crystal  symmetry  system  theory  remark  result
m-hafnium(IV) oxide  -  Ta_i center, net spin moment: 0 μB for charge +1, 1 μB for charge 0  hybrid DFT (HSE06)  such values missed their lab check  E_rel (q = +1, from the q = 0 geometry) 0.82 eV; Huang–Rhys factor in charge state +1, starting from the geometry of charge state 0 30; effective phonon energy at charge +1, +1/0 configuration coordinate 21 meV; E_rel (q = 0, from the q = +1 geometry) 1.27 eV; Huang–Rhys factor in charge state 0, starting from the geometry of charge state +1 44; effective phonon energy at charge 0, +1/0 configuration coordinate 24 meV
the aqueous equilibrium [Si(C2O4)2(H2O)2] ⇌ [Si(C2O4)2(OH)(H2O)]⁻ + H⁺  -  ligand, in any protonation state: oxalate  r2SCAN-D4/SMD//B3LYP-D4 with 12 explicit outer waters  the same calculation in ωB97M-V/SMD missed its lab check; the method's mean absolute error on like measurements is 2.6 log units  −log₁₀ Ka (T = 25 °C) 2.9
Hf0.5Zr0.5O2 (polar orthorhombic, Pca2_1) co-doped with Al on 12.5% and Si on 6.25% of cation sites, with charge-compensating vacancies on 3.12% of the O sublattice  -  unstressed, one Hf13Zr13Al4Si2O62 special quasi-random structure, single-domain, long axis labelled 1, positive 3 along the polarization relative to the fluorite parent phase  DFT (PBEsol)  not checked against measurements; uncertain, as one strain is very soft; functionals disagree widely  d33 piezoelectric coefficient -4.1 pm/V
gaseous SnH2(NCMe)  -  name: (acetonitrile)dihydridotin  PBE0-D3(BJ)//ωB97X-D3(BJ)  not checked against measurements  first vertical ionization energy 7.45 eV; adiabatic IE 6.96 eV; adiabatic electron affinity (anion is a weakly bound complex of fragments) 1.09 eV; VDE (anion optimizes to a loose complex of fragments) 1.67 eV
oxygen-vacancy–chlorine complex near the interface of an amorphous SiO2 film on amorphous InGaZnO4  -  in the amorphous InGaZnO4, 1.3 Å away from interface 1  HISS  one site in one model; a lower structure may be missing; not checked against measurements  reaction energy of passivation with Cl2 as the atomic reservoir, EF at midgap of amorphous InGaZnO4 (negative if exothermic) -0.66 eV; passivation reaction energy at the midgap Fermi level of amorphous InGaZnO4, HCl consumed and 1/2 H2 formed (negative if exothermic) 0.36 eV
c-elemental silicon  -  Ag hopping between interstitial positions, path: the lowest for long-range travel, charge +1  DFT (r2SCAN)  -  migration barrier Em 0.35 eV
SiI2N(CH3)2* → N(CH3)2* + SiI2* on Si-terminated tetragonal MoSi2(112)  -  -  rev-vdW-DF2  -  N-Si separation at the saddle point for the dissociating bond 2.60 Å; absolute value of the transition-state imaginary frequency, frozen slab 53 cm-1; q_Bader(ads) at the TS -0.67 e; zero-point energy correction to the forward activation energy -0.04 eV
In-Zn-O in the amorphous phase (In:Zn at. ratio 1:2)  -  In atom (bonded to 6 O; 2.81 Å from the defect) at interstitial H (charge +1; as a hydroxyl; nearest metals Zn at 2.4 Å, Zn at 2.6 Å, Zn at 2.6 Å, In at 2.7 Å and In at 2.8 Å)  DFT (r2SCAN)  not checked against measurements; a learned potential made the glass; without the cell's charged background, about 0.2 eV higher per unit of positive charge; with the core hole its sign may differ  initial-state chemical shift of the In 1s binding energy from its mean in the defect-free film -0.09 eV; initial-state In 1s core-level shift (CLS) from the same atom's binding energy in the pristine structure 0.21 eV
m-Hf0.5Zr0.5O2 (110) slab in vacuum (P21/c, 3 cation layers)  -  layered order with Hf and Zr each on every other plane, no surface passivation  PBEsol on r2SCAN+rVV10 geometries  not checked against measurements  parent bulk phase energy with the monoclinic (P21/c) bulk set to zero 0.1 meV per cation
the gas-phase dissociative ionization e⁻ + GaF3(PMe3) → GaF3⁺ + PMe3 + 2 e⁻  -  -  B2GP-PLYP-D3(BJ)//ωB97X-D3(BJ)  not checked against measurements  thermochemical threshold at 0 K 15.81 eV
the reaction CH2CCHC* → CHCCHC* + H* on Rh(111)  -  -  harmonic transition-state theory on RPBE//rev-vdW-DF2  -  log10 of the forward rate constant in s⁻¹ at 200 °C 5.6; log10 of the forward rate constant in s⁻¹ at 300 °C 7.0; log10 of the forward rate constant in s⁻¹ at 400 °C 8.0; 300 °C reverse rate constant per site at unit coverages, log10(k/s⁻¹) 6.7
bare (110) face of tungsten  -  reaction HfCp(NMe2)3 → C11H22HfN3* + H* (by C-H scission; HfCp(NMe2)3 = (cyclopentadienyl)tris(dimethylamido)hafnium) at a full inhibitor layer of N,N-dimethylaniline (bound by PhNMe2 → C8H10N* + ½ H2; 2.0 per nm²), less one molecule per cell,, 1.48 nm² surface unit cell, gas-phase pressure of 10 Pa  transition-state theory on r2SCAN+rVV10  not checked against measurements; with estimated vibrations  activation energy of the reaction from the adsorbed state, from the local Arrhenius slope at 250 °C 0.62 eV; log10(ν / s⁻¹) of the reaction out of the adsorbed state at 250 °C 13.1; lg(k/s⁻¹) for the reaction starting from the adsorbed state, 250 °C 7.2; base-10 logarithm of the reverse rate coefficient in s⁻¹ at 250 °C 1.2; log10 of the fraction of impinging molecules that react at 250 °C 0.0
AlN(0001) with NH2 and NH3 coadsorbed in a 3:1 ratio and occupying all top-layer Al sites  -  band of the antisymmetric N-H stretch of weakly hydrogen-bonded NH2 bonded to Al (6 modes per cell), lateral cell size 1.0 nm²  DFT (PBEsol)  the slab has an unscreened polarization field  ω_harm (intensity-weighted mean) 3466 cm-1
gaseous Hf(NCO)3⁻  -  singlet, anion of: tris(isocyanato)hafnium  ωB97X-D3(BJ)  -  Hf Hirshfeld charge 0.33 e; Hirshfeld charge on each isocyanato ligand -0.44 e
Si(CH3)3(OC(CH3)(CHC(CH3)(O))) adsorbed on Mo(110)  -  -  detailed balance with unit sticking on r2SCAN+rVV10//rev-vdW-DF2  the same calculation in rev-vdW-DF2 missed its lab check on binding energies  log10 of the desorption rate constant in s⁻¹ at 200 °C -18.9; log10 of the desorption rate constant in s⁻¹ at 300 °C -11.9; log10 of the desorption rate constant in s⁻¹ at 400 °C -7.0
non-crystalline InGaZnO4  -  O atom (bonded to 2 In and 1 Zn; 3.69 Å from the defect) at an O vacancy (charge 0; the missing O was bonded to 1 In, 1 Ga and 1 Zn; nearest metals Ga at 1.7 Å, Zn at 1.8 Å, In at 2.4 Å, Zn at 3.2 Å and In at 3.4 Å)  DFT (r2SCAN)  such values missed their lab check; a learned potential made the glass  ¹⁷O QCC (C_Q) 5.20 MHz; η (EFG) 0.22
β-trisilicon tetranitride  -  N_Si center, charge +2, Cs symmetry, local vibrational mode: the 2nd highest of 4  PBEsol at r2SCAN's lattice  may lie within the host's longitudinal optical band  harmonic wavenumber 1152 cm-1
amorphous In-Zn oxide (In:Zn = 2:1)  -  O atom (bonded to 3 In and 1 Zn at 1.99 to 2.20 Å), defect-free, quenched sample 1  HSE06 on r2SCAN geometries  such values missed their lab check; a learned potential made the glass  ¹⁷O QCC (C_Q) 1.83 MHz
Si0.5Ge0.5(100)-(2×1), with one H on each dimer atom  -  etch step (*Ge)2(*SiH)GeF + HF(g) → (*Ge)2GeF2 + *SiH2 (HF breaking the Ge-Si dimer bond), 1.22 nm² cell  r2SCAN+rVV10  this method missed its lab check on barriers; one random arrangement of the alloy  reaction barrier with respect to the adsorbed reactant 1.53 eV; relative energy of the transition state, with the separated reactants as zero 1.05 eV; activation barrier in the reverse direction 1.87 eV
dissociative electron attachment to gas-phase AlH2Cl yielding H⁻ and AlHCl  -  -  ωB97M-V//ωB97X-D3(BJ)  not checked against measurements  thermochemical threshold at 0 K 2.84 eV
cubic nickel monoaluminide  Pm-3m, no. 221  Pt_Al center  DFT (r2SCAN)  not checked against measurements  ΔEf relative to the most stable Pt site (Ni-rich limit set by E_f = 0 for a native defect) 0.03 eV; ΔEf relative to the most stable Pt site (Al-rich limit set by E_f = 0 for a native defect) 2.08 eV; ΔEf relative to the most stable Pt site (midpoint chemical potentials) 1.05 eV
reaction of HF with In(OH)2(H2O)–OIn(OH)2(H2O) (model compound for In2O3) that cleaves the In–O linkage in aqueous solution  -  3 additional explicit water molecules, 1 M etchant, alternative to the lowest pathway found, incoming group binds to the metal first  ωB97M-V/C-PCM//B3LYP-D4  this method missed its lab check; the metal has fewer neighbors than in many solids, so may react far more easily than its film; the metal may hold too few waters; ωB97M-V's barriers on metals are below measured ones; forms with a further bridge, which can be much lower, were left out  ΔG‡(25 °C, largest rise from reactants or any earlier minimum) 77.5 kJ mol⁻¹
aqueous conversion of [Cu(C10H12N2O8)(H2O)]³⁻ (distorted trigonal bipyramidal, singlet, ligand bound by 2 amine N and 2 carboxyl O) to [Cu(C10H12N2O8)]³⁻ (trigonal bipyramidal, singlet, ligand bound by 2 amine N and 3 carboxyl O)  -  balanced by liquid water; ligand, in any protonation state: ethylenediaminetetraacetate  LC-ωPBE-D3(BJ)/SMD//B3LYP-D4 with no outer waters  not checked against measurements  standard free energy change ΔG° at 25 °C -11.1 kJ mol⁻¹
dissociative (e,2e) ionization of gas-phase Co(CO)(NO)(OH2) to H2O⁺ and neutral Co(CO)(NO)  -  -  PBE0-D3(BJ)//ωB97X-D3(BJ)  not checked against measurements  thermochemical threshold at 0 K 13.14 eV
SiO2 on the polar faces of GaN  -  N atom (bonded to 1 H at 1.02 Å and 3 Ga at 1.93 Å; 0.9 Å into the GaN from the interface at the N face (000-1) of GaN) in a stack  r2SCAN ΔSCF on HSE06 geometries  atoms' shifts narrowly missed their lab check; one small model of the interface  N 1s core-level shift with respect to the mean binding energy in the GaN interior 0.60 eV
elementary step CH2CHCH* + * → CHCHCH* + H* on tetragonal WSi2(112) with Si termination  -  -  RPBE//rev-vdW-DF2  not checked against measurements  energy of reaction with all species adsorbed separately 0.10 eV
cubic diindium trioxide  -  F_O–F_i, charge +1, spin 1/2, about C1 symmetry, nucleus: In with 6 O at 2.09 to 2.22 Å, 2.09 Å from the atom with the most spin  PBEsol on HSE06 geometries  -  quadrupolar coupling constant CQ of ¹¹⁵In 188 MHz; ∫(ρ↑ − ρ↓) dV over the atom's Voronoi cell 0.001 electrons
gaseous CoCp(NH3)  -  name: ammine(cyclopentadienyl)cobalt  ωB97X-D3(BJ)  -  smallest cobalt–carbon internuclear separation (central atom to ligand) 2.132 Å; longest center-to-ligand Co–C distance 2.188 Å; internuclear separation R(Co–N) 2.043 Å; angle at Co between the Cp ring center and N 160 deg
the gas-phase ion-pair formation e⁻ + MoCl(CO) → Mo(CO)⁺ + Cl⁻ + e⁻  -  -  B2GP-PLYP-D3(BJ)//ωB97X-D3(BJ)  not checked against measurements  thermochemical threshold at 0 K 7.59 eV
amorphous In-Ga-Zn oxide (In:Ga:Zn = 1:1:2)  -  O atom (bonded to 1 In and 3 Zn; 3.12 Å from the defect) at an O vacancy (charge +2; the missing O was bonded to 1 In and 3 Zn; nearest metals In at 2.1 Å, Zn at 2.3 Å, Zn at 2.5 Å, Zn at 2.8 Å and Ga at 3.4 Å)  LAK on r2SCAN geometries  such values missed their lab check; a learned potential made the glass  ¹⁷O QCC (C_Q) 1.53 MHz
Co(0001) (clean surface)  -  ordered monolayer of the carboxylic acid C7H6O2 (R-COOH → RCOO* + ½ H2, R = phenyl), 4.76 molecules per square nanometre, with 2 in the computational cell  rev-vdW-DF2  this kind of calculation missed its lab check  z_max(molecules) − z_max(uncoated surface), excluding H atoms 6.9 Å
gaseous PtI2  -  name: platinum diiodide  B2GP-PLYP-D3(BJ)//ωB97X-D3(BJ)  not checked against measurements; includes a large, rough spin-orbit shift  first vertical ionization energy 9.28 eV